Task: estimate the HSE06 with independent particles result for CoGa2S4 (I-4).
Answer: Abbe number from the HSE06 band structure 15.9, HSE06 high-frequency dielectric constant in the independent-particle approximation 5.24 and α_HSE06(248 nm) 39.66 per μm

Task: estimate the HSE06 with independent particles result for ZrOS (R-3m).
Answer: Abbe number from the HSE06 band structure 13.7, HSE06 high-frequency dielectric constant in the independent-particle approximation 5.41 and α_HSE06(193 nm) 49.04 per μm

Q: What does HSE06 with independent particles give for YCr(BO3)2 (R-3)?
A: The Abbe number from the HSE06 band structure is 47.7, the HSE06 high-frequency dielectric constant in the independent-particle approximation is 3.30 and the α_HSE06(193 nm) is 9.30 per μm.

Q: What does HSE06 with independent particles give for Y3NbO7 (C2221)?
A: The Abbe number from the HSE06 band structure is 36.6, the HSE06 high-frequency dielectric constant in the independent-particle approximation is 3.93 and the α_HSE06(193 nm) is 43.53 per μm.

Q: What does HSE06 with independent particles give for Li3LuAt6 (C2)?
A: The Abbe number from the HSE06 band structure is 16.1, the HSE06 high-frequency dielectric constant in the independent-particle approximation is 4.46 and the α_HSE06(193 nm) is 94.80 per μm.